Simulation summary

the exchange reaction HfI4(g) + In(CH3)3(g) → Hf(CH3)I3(g) + In(CH3)2I(g) was studied in ωB97X-D3(BJ), where its Hf–I interatomic distance for the bond that reacts in the first reactant equals 2.64 Å, its Mayer bond order in reactant 1 of the Hf–I bond involved in the reaction equals 1.26, its Hf Hirshfeld charge (first reactant) equals 0.39 e, its internuclear distance of the reacting In–C bond in the second reactant equals 2.15 Å, its MBO of the reacting In–C bond in reactant 2 equals 1.03 and its Hirshfeld charge of the indium atom in the second reactant equals 0.60 e.

Within ωB97X-D3(BJ), an intermediate in the gas-phase ligand-exchange reaction HfI4 + BCl3 → HfClI3 + BCl2I (S = 0, new bonds formed and old bonds not yet broken) is found to have a distance between the Hf and I atoms whose bond is broken in the reaction of 2.95 Å, a Hf–I Mayer BO (bond cleaved in the reaction) of 0.56, a distance between the B and Cl atoms whose bond is broken in the reaction of 1.88 Å, a B–Cl Mayer BO (bond cleaved in the reaction) of 0.96, a separation of the hafnium and chlorine atoms between which the reaction forms a bond of 2.69 Å and a MBO(Hf–Cl) for the bond formed during the reaction of 0.42.